{"formula": "monoclinic Bi5NiPd10Te7", "sg": "No. 8", "xc": "r2SCAN", "bulk modulus [GPa]": 92}
{"formula": "tetragonal Sc5Pt26Te10", "sg": "No. 82", "xc": "r2SCAN", "bulk modulus [GPa]": 46}
{"formula": "monoclinic Ba2Cu2ThS5", "sg": "No. 12", "xc": "r2SCAN", "bulk modulus [GPa]": 53}
{"formula": "orthorhombic AgTaS3", "sg": "No. 62", "xc": "r2SCAN", "bulk modulus [GPa]": 31}
{"formula": "Sc4Zr11GeS30", "sg": "C2/m", "xc": "r2SCAN", "bulk modulus [GPa]": 37}
{"formula": "trigonal Ca2CuAl2Si3", "sg": "No. 156", "xc": "PBEsol", "bulk modulus [GPa]": 64}
{"formula": "orthorhombic TlYZnS3", "sg": "No. 63", "xc": "r²SCAN+rVV10", "bulk modulus [GPa]": 37}
{"formula": "tetragonal Y5CuTe4", "sg": "No. 87", "xc": "r²SCAN+rVV10", "bulk modulus [GPa]": 62}
{"formula": "trigonal Ti2Cd2B3", "sg": "No. 164", "xc": "r²SCAN+rVV10", "bulk modulus [GPa]": 142}
{"formula": "orthorhombic Al4As2Se3", "sg": "No. 44", "xc": "r2SCAN", "bulk modulus [GPa]": 47}
{"formula": "hexagonal RuIr", "sg": "No. 187", "xc": "r2SCAN", "bulk modulus [GPa]": 361}
{"formula": "tetragonal KAlTe2", "sg": "No. 140", "xc": "r²SCAN+rVV10", "bulk modulus [GPa]": 24}
{"formula": "tetragonal PaBO4", "sg": "No. 141", "xc": "r2SCAN", "bulk modulus [GPa]": 219}
{"formula": "monoclinic TiSn3O8", "sg": "No. 13", "xc": "r²SCAN+rVV10", "bulk modulus [GPa]": 211}
{"formula": "Ca15Ge8SiO32", "sg": "P1", "xc": "r2SCAN", "bulk modulus [GPa]": 88}
{"formula": "Ti2Mo4CoAl", "sg": "R-3m", "xc": "r2SCAN", "bulk modulus [GPa]": 189}
{"formula": "rhombohedral Li2Bi4Te", "sg": "No. 166", "xc": "r²SCAN+D4", "bulk modulus [GPa]": 23}
{"formula": "InAl2Sb3", "sg": "Cc", "xc": "r²SCAN+rVV10", "bulk modulus [GPa]": 54}
{"formula": "monoclinic Li2CoN", "sg": "No. 14", "xc": "r2SCAN", "bulk modulus [GPa]": 65}
{"formula": "trigonal Cu5O3", "sg": "No. 164", "xc": "r2SCAN", "bulk modulus [GPa]": 65}
{"formula": "AgCu2TaTe2S2", "sg": "P2", "xc": "r2SCAN", "bulk modulus [GPa]": 33}
{"formula": "orthorhombic CsCuTiSeS2", "sg": "No. 62", "xc": "r²SCAN+rVV10", "bulk modulus [GPa]": 34}
{"formula": "hexagonal W2Mo2C3", "sg": "No. 194", "xc": "r2SCAN", "bulk modulus [GPa]": 343}
{"formula": "CsCoGa4Sb2", "sg": "P4/mmm", "xc": "r2SCAN", "bulk modulus [GPa]": 42}